Relaxed structures from a DFT study of a Si vacancy near the interface of SiO2 on 4H-SiC(1-100)

They can include metastable forms and reference structures, such as a clean host or a free molecule. Learned potentials proposed many of the starting structures, and made any amorphous part.

A periodic cell (C80H4O69Si111, charge +4), relaxed in r2SCAN:
264
Lattice="12.3112 0 0 0 10.0772 0 -0.1149 0.7693 25.09" pbc="T T T"
C 4.603 7.207 0.147
Si 7.6 5.157 0.162
Si 4.511 5.298 0.151
C 7.762 7.073 0.177
C 1.479 7.212 0.232
H 3.072 10.064 0.191
Si 10.714 5.135 0.33
Si 1.454 5.322 0.282
C 10.716 7.034 0.346
Si 12.255 2.673 1.128
Si 2.96 2.842 1.113
C 9.121 4.548 1.143
C 6.055 4.594 1.059
Si 3.055 7.792 1.118
Si 6.133 7.784 1.078
Si 6.038 2.742 1.246
C 12.278 4.561 1.162
C 3.009 4.711 1.176
Si 9.194 7.787 1.222
Si 12.274 7.792 1.176
C 3.048 9.672 1.218
C 6.134 9.676 1.213
C 9.168 9.667 1.192
C 12.214 9.663 1.178
Si 9.144 2.709 1.267
Si 1.478 0.217 2.02
C 1.493 2.113 2.01
Si 7.645 0.191 2.111
Si 10.713 0.2 2.093
Si 4.568 0.254 2.089
C 10.719 2.094 2.076
C 7.57 2.085 2.163
C 4.485 2.228 2.257
Si 6.078 5.161 2.868
Si 9.167 5.205 2.916
Si 12.26 5.228 2.93
Si 2.997 5.268 2.92
C 6.136 7.082 2.876
C 12.284 7.126 2.934
C 3.072 7.155 2.923
C 9.201 7.108 2.954
C 4.172 2.889 3.585
Si 10.758 2.717 3.827
Si 1.49 2.752 3.763
C 4.522 4.37 3.78
C 1.491 4.623 3.831
C 7.612 4.57 3.832
C 10.718 4.6 3.817
Si 4.618 7.748 3.795
Si 7.663 7.71 3.83
Si 10.755 7.742 3.844
Si 1.518 7.77 3.823
C 1.526 9.668 3.808
C 4.636 9.677 3.84
Si 7.691 2.694 3.909
C 7.694 9.623 3.866
C 10.752 9.629 3.852
C 3.211 2.207 4.543
Si -0.01 0.189 4.721
Si 3.083 0.234 4.662
C 0.003 2.089 4.704
C 9.234 2.068 4.75
Si 6.178 10.181 4.749
Si 9.241 0.171 4.755
Si 1.503 5.245 5.612
Si 4.574 5.165 5.566
Si 7.679 5.226 5.598
Si 10.747 5.232 5.599
C 1.521 7.134 5.599
C 4.615 7.084 5.551
C 7.688 7.109 5.599
C 10.761 7.119 5.609
Si 3.093 2.746 6.414
C 6.134 4.562 6.433
C 3.074 9.659 6.447
Si -0.001 2.716 6.479
Si 6.213 2.688 6.471
Si 9.261 2.708 6.515
C 3.052 4.611 6.492
C 9.22 4.592 6.489
C 12.279 4.602 6.495
Si -0.018 7.749 6.505
Si 3.071 7.746 6.465
Si 6.15 7.712 6.472
Si 9.232 7.738 6.502
C -0.007 9.636 6.492
C 6.16 9.628 6.503
C 9.241 9.624 6.515
C 1.555 2.086 7.306
C 4.637 2.074 7.258
C 7.717 2.064 7.364
C 10.794 2.084 7.4
Si 7.715 10.248 7.395
Si 1.533 10.267 7.365
Si 4.605 10.257 7.353
Si 10.783 10.26 7.405
Si 6.133 5.215 8.234
C 6.162 7.109 8.237
Si -0.03 5.232 8.281
Si 3.064 5.238 8.28
Si 9.228 5.231 8.269
C -0.021 7.12 8.286
C 3.08 7.132 8.255
C 9.229 7.118 8.272
Si 1.527 2.702 9.103
Si 4.621 2.714 9.059
Si 7.69 2.711 9.135
C 1.506 4.59 9.144
C 7.671 4.593 9.099
Si 4.637 7.737 9.141
C 1.529 9.636 9.144
C 4.622 9.622 9.116
Si 10.797 2.71 9.183
C 4.622 4.597 9.155
C 10.742 4.597 9.218
Si 1.53 7.749 9.154
Si 7.697 7.744 9.156
Si 10.75 7.742 9.191
C 7.706 9.632 9.157
C 10.783 9.632 9.181
C 3.087 2.05 9.894
C 6.132 2.076 9.948
C 9.227 2.077 10.024
Si 3.083 10.229 10.013
Si 6.152 10.267 10.002
C 0.023 2.092 10.096
Si 0.008 10.263 10.091
Si 9.251 10.259 10.06
Si 7.644 5.249 10.843
Si 1.501 5.237 10.919
C 1.536 7.126 10.927
C 4.683 7.126 10.923
C 7.695 7.136 10.936
Si 4.647 5.234 10.983
Si 10.761 5.245 11.018
C 10.723 7.132 10.997
Si 3.059 2.709 11.606
Si 6.059 2.694 11.696
C 3.048 4.593 11.744
Si 9.281 2.661 11.778
C 9.093 4.554 11.822
Si 3.124 7.703 11.783
Si -0.008 7.751 11.824
Si 6.192 7.806 11.844
C 3.1 9.575 11.79
C 6.164 9.696 11.772
C 9.252 9.685 11.845
Si 0.021 2.749 11.915
C -0.03 4.635 11.937
C 6.213 4.559 11.863
Si 9.194 7.805 11.891
C 0.004 9.615 11.88
C 4.534 2.097 12.594
C 1.642 2.035 12.656
C 7.596 2.126 12.661
C 10.759 2.067 12.725
Si 1.589 10.201 12.711
Si 4.609 10.282 12.673
Si 7.697 10.303 12.701
Si 10.801 10.264 12.82
O 8.72 4.901 13.16
O 3.302 6.931 13.227
O -0.059 7.091 13.316
Si 7.124 4.494 13.538
Si 3.004 5.344 13.469
O 6.4 7.478 13.459
O 8.977 7.521 13.507
Si 0.087 5.498 13.648
H 10.698 2.474 13.745
O 7.42 2.851 13.845
O 2.136 2.516 13.937
Si 3.778 2.78 14.149
H 4.649 9.825 14.074
O 1.577 5.236 14.196
O 1.745 9.679 14.221
O 7.641 9.694 14.2
O 4.028 4.404 14.314
Si 7.669 8.06 14.367
O 10.837 9.806 14.373
O 11.371 5.063 14.797
O 6.639 5.099 14.894
O 4.228 2.072 15.491
Si 1.765 8.97 15.687
O 2.794 7.71 15.752
O 7.646 7.778 15.944
Si 11.192 9.387 15.922
O 0.236 8.492 15.954
O 11.015 3.075 16.448
Si 11.328 4.663 16.38
Si 6.102 5.151 16.439
O 5.067 6.391 16.475
O 9.941 8.651 16.589
O 2.28 10.087 16.747
O 11.518 0.596 16.812
Si 4.198 2.819 16.945
Si 3.976 7.505 16.865
O 5.492 3.76 16.98
O 2.952 3.84 17.076
O 0.453 4.919 17.115
O 10.119 5.445 17.086
O 4.612 9.004 17.121
O 7.428 5.262 17.289
Si 8.503 8.335 17.26
Si 11.693 2.021 17.479
O 0.932 2.413 17.717
Si 3.574 10.131 17.742
Si 1.53 3.916 17.829
O 4.166 1.551 17.947
O 7.76 9.628 17.947
Si 8.81 5.527 18.036
O 3.233 7.081 18.246
O 8.682 7.136 18.367
O 11.019 2.138 18.935
O 8.905 4.366 19.178
O 3.147 9.58 19.206
O 1.798 4.336 19.366
Si 8.003 10.207 19.478
Si 3.3 8.005 19.579
O 9.577 9.783 19.601
O 7.881 1.783 19.771
O 4.778 7.775 20.19
Si 8.557 3.232 20.316
O 11.66 8.135 20.359
Si 11.27 2.152 20.535
O 2.06 7.601 20.512
O 7.004 9.316 20.459
Si 10.658 9.374 20.719
Si 1.19 4.323 20.858
O 0.195 3.063 21.026
O 9.892 2.771 21.119
O 0.373 5.716 21.087
Si 0.578 7.323 21.075
Si 6.096 8.082 21.054
O 11.524 10.706 21.052
O 6.916 6.687 21.254
O 7.766 4.162 21.443
O 2.431 4.126 21.938
O 9.652 8.995 21.94
Si 7.767 5.628 22.14
O 9.207 6.417 22.383
O 5.52 8.392 22.545
O 0.563 7.884 22.599
Si 9.338 7.897 23.026
O 2.916 8.963 23.11
Si 2.739 4.507 23.462
Si 1.379 8.808 23.611
Si 4.458 8.951 23.587
O 7.273 5.459 23.708
O 0.736 10.319 23.676
O 4.083 5.426 23.752
O 4.896 10.524 23.79
O 7.566 0.943 23.902
O 10.439 0.906 23.901
O 1.451 5.413 23.903
O 7.992 8.286 23.937
H 10.649 5.479 24.014
O 10.58 8.169 24.072
Si 11.947 1.06 24.532
Si 6.097 1.141 24.6
Si 9.013 1.226 24.602
O 2.874 3.275 24.589
O 12.183 2.68 24.75
O 5.809 2.727 24.901
O 8.982 2.841 24.867

A periodic cell (C80H4O69Si111, net moment 2 μB), relaxed in r2SCAN:
264
Lattice="12.3112 0 0 0 10.0772 0 -0.1149 0.7693 25.09" pbc="T T T"
Si 7.602 5.088 0.209
Si 4.53 5.266 0.172
C 7.77 7.004 0.223
C 1.509 7.201 0.248
C 4.624 7.166 0.153
H 3.083 10.016 0.161
Si 1.482 5.311 0.312
Si 10.748 5.125 0.366
C 10.755 7.023 0.387
Si 3.101 2.817 1.003
C 6.026 4.496 1.08
C 9.148 4.514 1.148
Si 6.183 7.704 1.063
Si 3.095 7.754 1.139
C 6.235 9.566 1.138
Si 5.857 2.56 1.168
Si 0.022 2.654 1.163
Si 9.145 2.675 1.244
C 0.004 4.537 1.18
C 3.035 4.691 1.172
Si 9.219 7.735 1.208
Si 12.299 7.767 1.19
C 3.108 9.647 1.195
C 9.216 9.638 1.185
C 12.272 9.648 1.2
Si 1.556 0.205 2.036
Si 4.709 0.171 2.004
C 1.627 2.097 2.01
Si 7.68 0.168 2.093
Si 10.749 0.182 2.098
C 7.549 2.056 2.075
C 10.754 2.075 2.073
Si 6.094 5.133 2.902
Si 9.183 5.202 2.927
C 3.093 7.103 2.929
C 6.146 7.057 2.873
Si -0.01 5.205 2.954
Si 3.079 5.188 2.964
C -0.001 7.111 2.952
C 9.216 7.105 2.964
Si 1.617 2.727 3.799
Si 7.589 2.708 3.824
Si 10.759 2.702 3.832
C 1.53 4.602 3.847
C 7.652 4.584 3.814
C 10.742 4.591 3.82
Si 4.626 7.74 3.787
Si 7.662 7.724 3.824
Si 10.764 7.736 3.843
Si 1.551 7.751 3.829
C 4.629 9.634 3.79
C 1.554 9.66 3.821
C 4.594 4.407 3.881
C 7.664 9.63 3.858
C 10.758 9.625 3.858
C 4.603 2.859 4.221
Si 0.005 0.19 4.716
Si 3.124 0.233 4.679
Si 6.102 0.233 4.704
Si 9.211 0.181 4.734
C 0.035 2.087 4.694
C 9.18 2.08 4.711
C 3.249 2.179 4.662
C 5.954 2.177 4.681
Si 1.524 5.236 5.623
Si 4.601 5.221 5.611
Si 7.667 5.228 5.597
Si 10.75 5.23 5.6
C 1.531 7.131 5.612
C 4.614 7.123 5.576
C 7.679 7.12 5.601
C 10.761 7.12 5.616
Si -0.009 2.715 6.474
Si 3.08 2.729 6.485
Si 6.12 2.729 6.486
Si 9.216 2.711 6.487
C -0.026 4.604 6.498
C 3.064 4.612 6.517
C 6.133 4.607 6.491
C 9.216 4.6 6.486
Si 9.22 7.749 6.495
Si -0.015 7.751 6.504
Si 3.077 7.759 6.481
Si 6.146 7.759 6.476
C -0.009 9.638 6.494
C 9.225 9.637 6.506
C 3.075 9.657 6.466
C 6.14 9.655 6.478
C 1.521 2.09 7.35
C 4.602 2.093 7.359
C 7.672 2.089 7.354
C 10.767 2.096 7.384
Si 1.529 10.273 7.369
Si 4.605 10.276 7.367
Si 7.683 10.273 7.372
Si 10.767 10.274 7.391
Si -0.037 5.235 8.284
Si 3.065 5.241 8.296
Si 6.134 5.242 8.252
Si 9.219 5.236 8.268
C -0.024 7.129 8.291
C 3.075 7.136 8.274
C 6.154 7.135 8.252
C 9.222 7.13 8.273
Si 1.503 2.709 9.128
Si 4.604 2.72 9.103
Si 7.673 2.718 9.128
C 7.668 4.606 9.108
C 4.608 9.629 9.133
C 7.691 9.645 9.148
Si 10.764 2.722 9.181
C 1.501 4.6 9.157
C 4.619 4.609 9.184
C 10.739 4.614 9.212
Si 4.633 7.747 9.152
Si 1.526 7.756 9.158
Si 7.687 7.76 9.158
Si 10.743 7.758 9.187
C 1.517 9.642 9.154
C 10.769 9.648 9.175
C 3.062 2.059 9.926
C 6.123 2.082 9.973
C 9.209 2.09 10.022
Si 3.071 10.239 10.017
Si 6.141 10.275 10.005
Si 9.229 10.284 10.048
C -0.002 2.108 10.106
Si -0.011 10.281 10.084
Si 1.493 5.246 10.925
Si 7.658 5.245 10.856
C 1.529 7.137 10.937
C 4.673 7.125 10.94
C 7.69 7.144 10.944
Si 4.657 5.232 10.997
Si 10.728 5.267 11.022
C 10.722 7.16 10.997
Si 3.043 2.71 11.623
Si 6.078 2.686 11.727
Si 9.22 2.695 11.798
C 3.041 4.598 11.757
C 9.132 4.572 11.784
Si 3.118 7.707 11.786
Si -0.021 7.773 11.815
Si 6.183 7.811 11.84
C 3.082 9.579 11.803
C 6.148 9.685 11.772
C 9.23 9.703 11.84
Si -0.006 2.764 11.928
C 6.217 4.56 11.871
C -0.037 4.659 11.931
Si 9.185 7.826 11.881
C -0.01 9.636 11.883
C 4.524 2.099 12.602
C 7.616 2.124 12.64
C 1.618 2.058 12.655
C 10.745 2.095 12.718
Si 1.575 10.231 12.695
Si 4.601 10.285 12.663
Si 7.66 10.336 12.682
Si 10.77 10.299 12.793
O 8.709 4.952 13.158
O 3.284 6.934 13.241
O 12.245 7.113 13.317
Si 7.166 4.456 13.535
Si 2.99 5.342 13.465
O 6.39 7.499 13.468
O 8.983 7.57 13.514
Si 0.081 5.514 13.618
H 10.677 2.487 13.743
O 7.325 2.842 13.896
O 2.126 2.531 13.958
Si 3.77 2.781 14.135
H 4.635 9.826 14.067
O 1.56 5.253 14.205
O 1.721 9.728 14.228
O 7.621 9.725 14.197
O 4.006 4.409 14.338
Si 7.663 8.094 14.344
O 10.822 9.829 14.364
O 11.363 5.089 14.787
O 6.654 5.126 14.878
O 4.203 2.075 15.497
O 2.788 7.747 15.739
Si 1.753 9.004 15.669
O 7.649 7.809 15.937
Si 11.182 9.409 15.893
O 0.23 8.518 15.961
Si 11.309 4.683 16.353
Si 6.099 5.167 16.393
O 10.996 3.096 16.451
O 5.066 6.416 16.456
O 9.951 8.673 16.604
O 11.509 0.616 16.799
Si 3.978 7.533 16.833
O 2.269 10.098 16.763
Si 4.187 2.841 16.925
O 5.476 3.788 16.969
O 2.944 3.866 17.076
O 0.432 4.94 17.1
O 10.1 5.452 17.081
O 4.615 9.032 17.102
Si 8.503 8.348 17.247
O 7.399 5.282 17.297
Si 11.684 2.037 17.466
O 0.922 2.436 17.696
Si 3.577 10.152 17.733
Si 1.514 3.942 17.805
O 4.155 1.579 17.947
Si 8.788 5.534 18.027
O 7.769 9.635 17.965
O 3.234 7.106 18.214
O 8.678 7.146 18.357
O 11.027 2.138 18.932
O 8.886 4.362 19.164
O 3.181 9.591 19.205
O 1.772 4.372 19.337
Si 8.005 10.197 19.504
Si 3.326 8.007 19.561
O 9.579 9.796 19.635
O 7.874 1.78 19.785
O 4.814 7.753 20.132
Si 8.548 3.239 20.322
O 11.688 8.179 20.344
Si 11.274 2.164 20.534
O 2.079 7.598 20.48
O 7.003 9.298 20.472
Si 1.175 4.372 20.835
Si 10.659 9.381 20.76
O 0.195 3.095 21
O 0.343 5.756 21.044
O 11.523 0.65 21.063
O 9.897 2.788 21.104
Si 0.596 7.359 21.072
Si 6.108 8.036 21.056
O 6.939 6.647 21.226
O 7.765 4.155 21.445
O 2.427 4.221 21.882
O 9.665 8.956 21.956
Si 7.786 5.621 22.173
O 9.227 6.398 22.368
O 5.487 8.278 22.522
O 0.605 7.917 22.577
Si 9.363 7.867 23.081
O 2.945 8.935 23.112
Si 2.722 4.562 23.431
Si 1.415 8.794 23.647
Si 4.485 8.882 23.608
O 4.09 5.431 23.739
O 7.287 5.429 23.721
O 0.794 10.315 23.688
O 4.991 10.437 23.721
O 7.671 0.882 23.843
O 10.515 0.873 23.9
O 1.454 5.483 23.883
O 7.982 8.197 23.921
H 10.687 5.476 24.047
O 10.64 8.11 24.058
Si 6.193 1.053 24.544
O 2.783 3.282 24.46
Si 12.006 1.043 24.57
Si 9.084 1.192 24.607
O 5.889 2.644 24.756
O -0.075 2.663 24.773
O 9.063 2.812 24.83

A periodic cell (C80H4O69Si111, net moment 2 μB), relaxed in r2SCAN:
264
Lattice="12.3112 0 0 0 10.0772 0 -0.1149 0.7693 25.09" pbc="T T T"
Si 7.661 5.167 0.183
Si 4.573 5.282 0.228
C 7.786 7.076 0.206
C 4.635 7.197 0.176
H 3.069 10.037 0.192
C 1.531 7.18 0.278
Si 10.798 5.152 0.362
Si 1.548 5.292 0.421
C 10.774 7.044 0.38
C 6.123 4.579 1.054
C 9.191 4.552 1.128
Si 6.193 7.791 1.059
Si 0.02 2.655 1.171
Si 6.099 2.704 1.245
Si 9.214 2.711 1.23
C 0.026 4.54 1.211
Si -0.001 7.765 1.201
Si 3.093 7.77 1.158
Si 9.238 7.765 1.201
C 3.074 9.645 1.218
C 12.258 9.644 1.205
C 6.185 9.666 1.181
C 9.211 9.663 1.181
Si 3.091 2.798 1.258
C 3.132 4.684 1.332
Si 1.522 0.201 2.053
Si 4.62 0.201 2.066
Si 7.687 0.199 2.096
Si 10.743 0.194 2.099
C 1.554 2.091 2.054
C 7.666 2.092 2.069
C 10.769 2.087 2.073
C 4.596 2.122 2.268
Si 6.151 5.277 2.833
C 6.183 7.162 2.85
Si 9.195 5.219 2.912
C 3.082 7.157 2.949
Si 0 5.202 2.974
C -0.006 7.105 2.959
C 9.225 7.117 2.952
Si 3.162 5.283 3.139
C 4.58 2.371 3.824
Si 1.584 2.713 3.82
Si 7.596 2.717 3.812
Si 10.754 2.711 3.832
C 7.644 4.602 3.789
C 10.739 4.596 3.824
Si 10.761 7.74 3.843
Si 1.529 7.753 3.841
Si 4.627 7.766 3.789
Si 7.685 7.757 3.811
C 1.515 9.641 3.83
C 4.609 9.62 3.816
C 1.536 4.596 3.875
C 7.68 9.641 3.851
C 10.746 9.633 3.857
C 3.232 2.095 4.605
C 5.937 2.097 4.588
Si -0.018 0.191 4.724
Si 3.075 0.176 4.694
Si 6.116 0.184 4.699
Si 9.207 0.195 4.734
C 0.008 2.087 4.709
C 9.175 2.092 4.707
Si 4.458 5.266 5.474
Si 1.48 5.224 5.637
Si 7.63 5.235 5.559
Si 10.719 5.231 5.598
C 1.503 7.121 5.618
C 4.589 7.146 5.567
C 7.66 7.126 5.582
C 10.739 7.122 5.612
Si 3.076 2.71 6.426
Si 6.058 2.714 6.389
C 6.042 4.601 6.359
Si 9.188 2.716 6.475
Si 12.273 2.712 6.477
C 3.02 4.594 6.503
C 9.174 4.604 6.469
C 12.242 4.6 6.505
Si 12.271 7.748 6.506
Si 3.048 7.75 6.481
Si 6.125 7.75 6.463
Si 9.198 7.75 6.487
C 3.042 9.637 6.478
C 6.123 9.638 6.473
C 9.205 9.639 6.5
C 12.275 9.634 6.497
C 1.509 2.084 7.319
C 4.578 2.08 7.325
C 7.621 2.092 7.298
C 10.736 2.094 7.38
Si 1.502 10.268 7.367
Si 4.582 10.264 7.35
Si 7.656 10.273 7.356
Si 10.742 10.272 7.391
Si 6.074 5.229 8.175
Si 9.185 5.234 8.247
C 6.127 7.119 8.228
Si 3.035 5.225 8.278
Si 12.241 5.23 8.283
C 3.048 7.12 8.266
C 9.197 7.127 8.262
C 12.26 7.123 8.29
Si 1.484 2.703 9.105
Si 4.578 2.709 9.07
Si 7.631 2.713 9.083
C 1.47 4.592 9.148
C 7.616 4.6 9.053
Si 4.608 7.735 9.133
Si 7.658 7.752 9.139
C 1.491 9.636 9.149
C 4.585 9.619 9.116
C 7.665 9.64 9.132
Si 10.735 2.719 9.17
C 4.589 4.597 9.15
C 10.704 4.61 9.202
Si 1.5 7.748 9.151
Si 10.716 7.754 9.181
C 10.744 9.643 9.171
C 3.04 2.052 9.906
C 6.093 2.074 9.947
C 9.17 2.085 9.991
Si 3.049 10.231 10.003
Si 6.115 10.268 9.987
Si 9.2 10.278 10.035
C -0.026 2.103 10.088
Si -0.035 10.275 10.078
Si 7.62 5.238 10.813
Si 1.467 5.238 10.916
C 1.505 7.13 10.931
C 4.652 7.117 10.92
C 7.665 7.137 10.924
Si 4.634 5.224 10.966
Si 10.701 5.262 11.008
C 10.697 7.154 10.989
Si 3.022 2.703 11.605
Si 6.052 2.679 11.7
C 3.022 4.592 11.737
C 9.1 4.565 11.745
Si 9.188 2.689 11.767
C 6.19 4.553 11.839
Si 3.099 7.702 11.769
Si -0.045 7.767 11.809
Si 6.161 7.806 11.824
C 3.063 9.573 11.787
C 6.126 9.68 11.755
C 9.207 9.698 11.83
Si -0.029 2.758 11.913
C 12.247 4.653 11.928
Si 9.16 7.82 11.867
C -0.031 9.63 11.88
C 1.597 2.051 12.642
C 4.502 2.094 12.585
C 7.589 2.121 12.616
Si 4.58 10.28 12.647
C 10.715 2.092 12.693
Si 1.558 10.222 12.687
Si 7.635 10.333 12.666
Si 10.748 10.297 12.787
O 8.68 4.955 13.116
O 3.278 6.932 13.225
O 12.221 7.107 13.312
Si 2.985 5.34 13.444
Si 7.141 4.456 13.501
O 6.372 7.501 13.454
O 8.962 7.568 13.502
Si 0.07 5.51 13.619
H 10.641 2.494 13.714
O 2.107 2.528 13.943
O 7.3 2.845 13.869
Si 3.752 2.778 14.121
H 4.617 9.823 14.052
O 1.558 5.255 14.186
O 1.726 9.71 14.216
O 7.598 9.727 14.183
O 3.995 4.405 14.32
Si 7.644 8.096 14.331
O 10.82 9.843 14.365
O 6.637 5.135 14.843
O 11.398 5.094 14.831
O 4.181 2.08 15.488
O 2.796 7.729 15.749
Si 1.766 8.991 15.662
O 7.646 7.818 15.926
Si 11.191 9.415 15.891
O 0.237 8.517 15.954
Si 11.369 4.685 16.397
Si 6.125 5.154 16.373
O 11.053 3.098 16.476
O 5.087 6.4 16.471
O 9.957 8.674 16.598
O 2.289 10.091 16.747
O 11.531 0.613 16.809
Si 3.994 7.515 16.838
Si 4.211 2.834 16.921
O 5.51 3.769 16.942
O 2.983 3.867 17.131
O 10.161 5.461 17.12
O 4.632 9.016 17.096
O 0.48 4.926 17.179
O 7.456 5.249 17.237
Si 8.506 8.349 17.236
Si 11.729 2.029 17.486
O 0.969 2.415 17.735
Si 3.596 10.142 17.72
O 4.192 1.561 17.931
Si 1.563 3.92 17.881
Si 8.815 5.529 18.015
O 7.787 9.639 17.964
O 3.263 7.095 18.23
O 8.669 7.139 18.34
O 11.066 2.142 18.95
O 8.903 4.361 19.157
O 3.19 9.589 19.192
O 1.846 4.303 19.428
Si 8.042 10.197 19.501
Si 3.345 8.012 19.568
O 9.616 9.774 19.616
O 7.919 1.78 19.788
O 4.829 7.78 20.158
Si 8.585 3.244 20.324
O 11.71 8.134 20.386
O 2.1 7.602 20.489
O 7.034 9.314 20.476
Si 11.308 2.152 20.553
Si 10.691 9.363 20.751
Si 1.245 4.311 20.933
O 9.93 2.788 21.111
O 0.229 3.058 21.059
O 0.432 5.712 21.11
Si 0.635 7.323 21.105
Si 6.126 8.07 21.075
O 11.558 10.705 21.053
O 6.952 6.677 21.241
O 7.808 4.179 21.441
O 2.454 4.108 22.035
O 9.683 8.992 21.952
Si 7.826 5.65 22.16
O 9.263 6.437 22.354
O 5.512 8.348 22.541
O 0.648 7.864 22.615
Si 9.393 7.903 23.075
O 2.955 8.955 23.134
Si 2.797 4.476 23.58
Si 4.494 8.927 23.631
O 7.341 5.468 23.709
Si 1.43 8.774 23.675
O 0.779 10.284 23.703
O 4.129 5.417 23.813
O 4.97 10.498 23.76
O 10.505 0.885 23.901
O 7.628 0.961 23.889
O 8.017 8.263 23.907
O 1.528 5.391 24.025
H 10.753 5.5 24.043
O 10.67 8.137 24.053
Si 12 1.038 24.575
Si 6.151 1.142 24.596
Si 9.076 1.226 24.608
O 2.959 3.262 24.694
O -0.055 2.656 24.779
O 9.102 2.849 24.816
O 5.855 2.731 24.859
